NbCoAl (No. 38), neutral vacancy on the cobalt sublattice (V(Co)) (site 1 of 3), vs. pure elements, 36 atoms/cell / DFT-PBEsol / energy of formation 2.43 eV
Rb2NaRhBr6 (No. 164), neutral vacancy on the rubidium sublattice (V(Rb)), vs. pure elements, 30 atoms/cell / SevenNet-0+D3(BJ) (machine-learned potential) / energy of formation 3.90 eV